Calculated properties

Cs2GeOSeS [C2/m] was studied in r2SCAN+rVV10 shifted to the HSE06 gap, where its direct absorption onset at α = 1 μm⁻¹ equals 3.91 eV, its theoretical E_onset − E_g equals 0.30 eV, its direct absorption onset at α = 10 μm⁻¹ equals 4.52 eV, its 589 nm absorption coefficient due to k-conserving transitions equals 0.00 per μm and its photovoltaic efficiency limit of a 0.5 μm film from direct optical transitions equals 0.1 %.
Within r²SCAN, YRhPd₂B [P4/mmm, tetragonal] is found to have a NN Rh–B separation of 2.07 Å, a NN Pd–B separation of 2.15 Å and a NN Y–Pd separation of 2.98 Å.
Within r²SCAN, Sr₂CaGa₂ [R3̄m, rhombohedral] is found to have a gallium 4s occupation number per atom of 1.5, a centre of gravity of the occupied Ga 4s states with respect to the Fermi energy of -5.70 eV, a gallium 4p occupation number per atom of 3.1 and a centre of gravity of the occupied Ga 4p states with respect to the Fermi energy of -1.22 eV.
Within HSE, MnIn₂Se₃S [P1, triclinic] is found to have a theoretical E_g of 2.11 eV.